Relaxed structures from a DFT study of the reaction Zn(C2H5)2(g) → ZnC2H5* + C2H5* (dissociative adsorption; ZnC2H5 goes to the P atom and C2H5 to the In atom) at two top atoms that face each other across a trough (bare In and bare P) on clean InP(110)

They can include metastable forms, forms that only their symmetry keeps from distorting, and reference structures, such as a clean host or a free molecule. Many lattices were held, and may come from another functional. Learned potentials proposed many of the starting structures, and made any amorphous part.

A slab (4 C, 22 H, 30 In, 30 P and 1 Zn atoms), relaxed in r2SCAN+rVV10 with the first 24 atoms held:
87
Lattice="12.4857 0 0 0 11.7716 0 0 0 27.5" pbc="T T F"
H 0 1.01 6
H 4.162 1.01 6
H 8.324 1.01 6
H 0 6.896 6
H 4.162 6.896 6
H 8.324 6.896 6
H 2.081 3.589 6.261
H 6.243 3.589 6.261
H 10.405 3.589 6.261
H 2.081 9.475 6.261
H 6.243 9.475 6.261
H 10.405 9.475 6.261
In 0 0 7.429
In 4.162 0 7.429
In 8.324 0 7.429
P 2.081 4.414 7.429
P 6.243 4.414 7.429
P 10.405 4.414 7.429
In 0 5.886 7.429
In 4.162 5.886 7.429
In 8.324 5.886 7.429
P 2.081 10.3 7.429
P 6.243 10.3 7.429
P 10.405 10.3 7.429
P 4.165 1.397 9.528
P 8.327 1.385 9.537
P 12.483 1.39 9.534
In 2.078 2.866 9.48
In 6.251 2.866 9.481
In 10.403 2.868 9.482
P 4.164 7.269 9.534
P 8.325 7.275 9.536
P 12.484 7.278 9.535
In 2.086 8.746 9.472
In 6.241 8.747 9.477
In 10.403 8.753 9.483
P 2.08 4.305 11.591
P 6.255 4.303 11.598
P 10.404 4.304 11.6
In -0.001 5.788 11.582
In 4.171 5.775 11.582
In 8.327 5.796 11.592
P 2.083 10.198 11.578
P 6.245 10.184 11.598
P 10.4 10.188 11.605
In 4.172 11.676 11.566
In 8.319 11.678 11.592
In 12.479 11.67 11.578
P 4.172 1.426 13.632
P 0.001 1.395 13.655
P 8.305 1.401 13.675
In 10.395 2.861 13.749
P 4.173 7.239 13.657
P 0.003 7.263 13.684
P 8.325 7.28 13.685
In 2.107 8.705 13.677
In 6.228 8.739 13.744
In 2.081 2.887 13.752
In 6.237 2.922 13.787
In 10.413 8.748 13.755
In 0.002 5.348 15.334
In 4.232 11.333 15.288
In 8.34 11.285 15.334
In 12.45 11.315 15.348
In 8.312 5.391 15.36
In 4.135 5.524 15.538
P 2.111 10.093 15.838
P 2.074 4.107 15.975
P 10.394 4.134 15.976
P 6.228 4.172 16.018
P 6.253 10.038 15.977
P 10.41 10.024 15.997
H 4.538 7.642 16.839
H 2.885 6.862 16.996
C 3.742 7.311 17.523
Zn 2.873 9.059 18.021
H 1.735 0.282 18.333
H 4.746 5.583 18.499
C 4.223 6.517 18.738
H 0.414 10.938 18.682
C 1.338 11.367 19.089
H 4.909 7.119 19.34
H 3.38 6.255 19.382
C 2.35 10.285 19.46
H 3.265 10.742 19.857
H 1.05 0.207 19.953
H 1.954 9.664 20.274

A slab (4 C, 22 H, 30 In, 30 P and 1 Zn atoms), relaxed in r2SCAN+rVV10 with the first 24 atoms held:
87
Lattice="12.4857 0 0 0 11.7716 0 0 0 27.5" pbc="T T F"
H 0 1.01 6
H 4.162 1.01 6
H 8.324 1.01 6
H 0 6.896 6
H 4.162 6.896 6
H 8.324 6.896 6
H 2.081 3.589 6.261
H 6.243 3.589 6.261
H 10.405 3.589 6.261
H 2.081 9.475 6.261
H 6.243 9.475 6.261
H 10.405 9.475 6.261
In 0 0 7.429
In 4.162 0 7.429
In 8.324 0 7.429
P 2.081 4.414 7.429
P 6.243 4.414 7.429
P 10.405 4.414 7.429
In 0 5.886 7.429
In 4.162 5.886 7.429
In 8.324 5.886 7.429
P 2.081 10.3 7.429
P 6.243 10.3 7.429
P 10.405 10.3 7.429
P 4.165 1.397 9.526
P 8.327 1.384 9.537
P 12.483 1.394 9.526
In 2.08 2.869 9.483
In 6.252 2.868 9.483
In 10.4 2.872 9.484
P 4.164 7.266 9.537
P 8.323 7.278 9.536
P 12.484 7.275 9.541
In 2.087 8.739 9.467
In 6.238 8.745 9.475
In 10.402 8.75 9.481
P 2.083 4.312 11.588
P 6.257 4.311 11.592
P 10.397 4.318 11.593
In 0 5.791 11.597
In 4.174 5.783 11.599
In 8.322 5.81 11.599
P 2.081 10.194 11.578
P 6.245 10.177 11.602
P 10.397 10.181 11.609
In 4.176 11.667 11.556
In 8.315 11.676 11.591
In 12.474 11.662 11.555
P 0.001 1.44 13.591
P 4.174 1.438 13.605
In 2.128 8.639 13.624
P 8.289 1.408 13.664
In 10.376 2.878 13.737
P 0.001 7.244 13.722
P 4.182 7.189 13.699
P 8.323 7.273 13.712
In 6.21 8.713 13.738
In 2.1 2.925 13.765
In 6.224 2.96 13.794
In 10.412 8.732 13.757
In 8.333 11.3 15.322
In 4.331 11.388 15.281
In 12.35 11.397 15.273
In 0.024 5.302 15.37
In 8.287 5.365 15.385
P 2.096 10.238 15.693
In 4.13 5.663 15.801
P 2.096 4.085 15.986
P 10.386 4.116 15.975
P 6.204 4.163 16.018
P 6.27 10.02 15.99
P 10.407 10.038 16.002
H 4.188 8.082 17.118
H 2.618 7.196 17.297
C 3.718 7.134 17.417
Zn 2.108 9.254 17.744
C 4.116 6.679 18.812
H 5.2 6.549 18.876
H 3.661 5.714 19.055
H 12.068 9.924 19.402
H 3.825 7.384 19.599
C 1.63 9.186 19.622
H 0.761 11.189 19.732
H 1.359 8.155 19.875
C 0.494 10.153 19.962
H 2.527 9.419 20.208
H 0.236 10.118 21.027

A slab (4 C, 22 H, 30 In, 30 P and 1 Zn atoms), relaxed in r2SCAN+rVV10 with the first 24 atoms held:
87
Lattice="12.4857 0 0 0 11.7716 0 0 0 27.5" pbc="T T F"
H 0 1.01 6
H 4.162 1.01 6
H 8.324 1.01 6
H 0 6.896 6
H 4.162 6.896 6
H 8.324 6.896 6
H 2.081 3.589 6.261
H 6.243 3.589 6.261
H 10.405 3.589 6.261
H 2.081 9.475 6.261
H 6.243 9.475 6.261
H 10.405 9.475 6.261
In 0 0 7.429
In 4.162 0 7.429
In 8.324 0 7.429
P 2.081 4.414 7.429
P 6.243 4.414 7.429
P 10.405 4.414 7.429
In 0 5.886 7.429
In 4.162 5.886 7.429
In 8.324 5.886 7.429
P 2.081 10.3 7.429
P 6.243 10.3 7.429
P 10.405 10.3 7.429
P 4.164 1.394 9.53
P 8.323 1.39 9.531
P 12.482 1.396 9.53
In 2.08 2.867 9.483
In 6.245 2.867 9.481
In 10.4 2.869 9.484
P -0.001 7.273 9.533
P 4.163 7.27 9.535
P 8.325 7.27 9.54
In 2.082 8.742 9.468
In 6.244 8.747 9.478
In 10.404 8.751 9.483
P 2.078 4.293 11.603
P 6.242 4.29 11.606
P 10.404 4.294 11.606
In 4.164 5.77 11.579
In 8.321 5.779 11.59
In 12.482 5.775 11.575
P 2.08 10.22 11.558
P 6.247 10.193 11.595
P 10.399 10.196 11.599
In 4.175 11.687 11.581
In 8.32 11.689 11.587
In 12.472 11.689 11.581
P 4.16 7.271 13.637
P 12.48 7.267 13.639
In 2.075 8.73 13.639
P 0.006 1.388 13.682
P 4.155 1.387 13.68
P 8.323 1.424 13.666
P 8.321 7.27 13.674
In 6.241 8.742 13.735
In 10.402 8.741 13.738
In 2.081 2.888 13.781
In 6.227 2.892 13.791
In 10.418 2.892 13.788
In 4.206 11.253 15.316
In 8.325 11.298 15.302
In 12.441 11.255 15.319
In 8.319 5.395 15.365
In 0.024 5.494 15.447
In 4.127 5.503 15.448
P 2.081 10.011 15.889
P 2.078 4.149 15.988
P 6.217 4.187 15.996
P 10.419 4.183 15.995
P 6.273 10.02 15.974
P 10.375 10.019 15.976
H 11.924 7.649 16.81
H 4.753 7.662 16.811
Zn 2.093 7.673 17.042
C 0.195 7.389 17.566
C 3.994 7.394 17.561
H 4.216 6.375 17.92
H 12.469 6.368 17.923
H 0.186 9.384 18.47
H 3.979 9.388 18.47
C 12.469 8.348 18.757
C 4.19 8.353 18.756
H 5.217 8.326 19.135
H 11.439 8.312 19.13
H 0.646 8.101 19.592
H 3.525 8.099 19.588

A slab (4 C, 22 H, 30 In, 30 P and 1 Zn atoms), relaxed in r2SCAN+rVV10 with the first 24 atoms held:
87
Lattice="12.4857 0 0 0 11.7716 0 0 0 27.5" pbc="T T F"
H 0 1.01 6
H 4.162 1.01 6
H 8.324 1.01 6
H 0 6.896 6
H 4.162 6.896 6
H 8.324 6.896 6
H 2.081 3.589 6.261
H 6.243 3.589 6.261
H 10.405 3.589 6.261
H 2.081 9.475 6.261
H 6.243 9.475 6.261
H 10.405 9.475 6.261
In 0 0 7.429
In 4.162 0 7.429
In 8.324 0 7.429
P 2.081 4.414 7.429
P 6.243 4.414 7.429
P 10.405 4.414 7.429
In 0 5.886 7.429
In 4.162 5.886 7.429
In 8.324 5.886 7.429
P 2.081 10.3 7.429
P 6.243 10.3 7.429
P 10.405 10.3 7.429
P 4.166 1.402 9.524
P 8.327 1.389 9.534
P 12.479 1.398 9.529
In 2.078 2.867 9.483
In 6.252 2.867 9.481
In 10.401 2.873 9.485
P 4.164 7.262 9.539
P 8.326 7.266 9.544
P 12.481 7.27 9.539
In 2.084 8.733 9.456
In 6.243 8.743 9.476
In 10.401 8.753 9.486
P 2.075 10.242 11.523
P 2.08 4.286 11.606
P 6.254 4.283 11.609
P 10.411 4.28 11.619
In 4.172 5.752 11.582
In 8.331 5.771 11.596
In 12.484 5.771 11.584
P 6.247 10.199 11.587
P 10.393 10.201 11.604
In 4.18 11.696 11.571
In 8.315 11.701 11.601
In 12.462 11.698 11.583
P 4.167 7.262 13.614
In 2.103 8.717 13.554
P 0.026 1.371 13.704
P 4.161 1.402 13.67
P 8.297 1.424 13.694
P 0.009 7.261 13.657
P 8.325 7.265 13.676
In 6.241 8.73 13.71
In 10.411 8.724 13.728
In 2.092 2.911 13.803
In 6.205 2.941 13.831
In 10.414 2.861 13.798
In 12.457 11.219 15.321
In 4.292 11.274 15.288
In 8.359 11.281 15.312
In 8.27 5.394 15.382
In 12.477 5.433 15.425
In 4.041 5.728 15.647
P 2.161 10.014 15.809
P 2.065 4.161 15.994
P 10.375 4.17 15.996
P 6.133 4.264 16.01
P 6.304 9.989 15.971
P 10.404 9.978 15.989
Zn 2.222 7.823 16.874
H 12.145 7.368 17.009
H 5.176 7.314 17.263
C 4.137 7.197 17.601
C 0.508 7.272 17.71
H 3.952 8.24 17.939
H 0.541 6.235 18.067
H 4.416 5.243 18.537
H 0.149 9.255 18.557
C 4.023 6.234 18.783
C 0.216 8.214 18.888
H 2.982 6.091 19.089
H 11.755 7.971 19.383
H 1.004 8.159 19.647
H 4.579 6.598 19.655

A slab (4 C, 22 H, 30 In, 30 P and 1 Zn atoms), relaxed in r2SCAN+rVV10 with the first 24 atoms held:
87
Lattice="12.4857 0 0 0 11.7716 0 0 0 27.5" pbc="T T F"
H 0 1.01 6
H 4.162 1.01 6
H 8.324 1.01 6
H 0 6.896 6
H 4.162 6.896 6
H 8.324 6.896 6
H 2.081 3.589 6.261
H 6.243 3.589 6.261
H 10.405 3.589 6.261
H 2.081 9.475 6.261
H 6.243 9.475 6.261
H 10.405 9.475 6.261
In 0 0 7.429
In 4.162 0 7.429
In 8.324 0 7.429
P 2.081 4.414 7.429
P 6.243 4.414 7.429
P 10.405 4.414 7.429
In 0 5.886 7.429
In 4.162 5.886 7.429
In 8.324 5.886 7.429
P 2.081 10.3 7.429
P 6.243 10.3 7.429
P 10.405 10.3 7.429
P 4.163 1.396 9.525
P 8.326 1.386 9.536
P 12.484 1.389 9.534
In 2.078 2.866 9.482
In 6.249 2.865 9.48
In 10.404 2.867 9.483
P 0 7.279 9.534
P 4.163 7.27 9.534
P 8.327 7.276 9.535
In 2.086 8.749 9.479
In 6.241 8.746 9.476
In 10.405 8.754 9.483
P 2.076 4.307 11.594
P 6.252 4.306 11.594
P 10.406 4.302 11.601
In 4.165 5.778 11.583
In 8.328 5.792 11.587
In 12.484 5.792 11.582
P 2.084 10.19 11.594
P 6.242 10.185 11.595
P 10.405 10.187 11.605
In 0.001 11.672 11.581
In 4.166 11.674 11.563
In 8.321 11.671 11.587
P 4.168 1.444 13.611
P 0.011 1.391 13.664
P 8.313 1.394 13.67
P 4.167 7.243 13.658
P 0.005 7.269 13.679
P 8.322 7.272 13.682
In 2.105 8.723 13.722
In 6.228 8.736 13.738
In 2.079 2.9 13.763
In 6.248 2.911 13.77
In 10.404 2.856 13.752
In 10.407 8.742 13.754
In 0.002 5.367 15.338
In 8.339 11.283 15.337
In 12.477 11.284 15.335
In 4.187 11.382 15.292
In 8.315 5.377 15.351
In 4.15 5.496 15.503
P 2.125 10.064 15.908
P 6.226 10.054 15.943
P 2.076 4.13 15.996
P 6.235 4.146 16.006
P 10.402 4.133 15.977
P 10.412 10.022 15.99
H 4.929 7.346 16.833
H 3.121 7.143 16.998
H 4.772 0.699 17.499
C 4.066 7.359 17.521
H 2.992 0.669 17.674
Zn 3.933 9.318 17.877
C 3.94 0.547 18.211
H 4.365 5.42 18.553
C 4.28 6.494 18.764
H 4.015 1.404 18.893
C 4.038 10.975 18.926
H 5.195 6.788 19.286
H 3.454 6.616 19.469
H 4.978 10.928 19.489
H 3.235 10.906 19.672
